DFT results

Within r2SCAN+U with the gap of HSE06, with independent particles, orthorhombic Gd2TiO5 (gap: HSE06, wavelength: 229, period: 92, width: 28, height: 138) is found to have a film's refractive index n at 229 nm of 2.63 and a film's extinction coefficient k at 229 nm of 0.16.